Calculated properties

| Compound | Space group | Functional | Formation energy per atom [eV atom⁻¹] | lab value |
|---|---|---|---|---|
| Pb2ZnI6 (lead zinc iodide) | P-31m | SCAN+rVV10 | -0.82 | - |
| CaAuPdGe2 (calcium gold palladium germanide) | I-4m2 | hybrid DFT (HSE06) | -0.61 | - |
| Cu3Sb (copper antimonide) | P63/mmc | MACE-MPA-0 (machine-learned potential) | 0.06 | Cu3Sb (phase not stated): formation enthalpy = -2.5 kcal/mol (298 K) |
| intermetallic MgSc2In | P4/mmm | DFT (PBEsol) | -0.33 | - |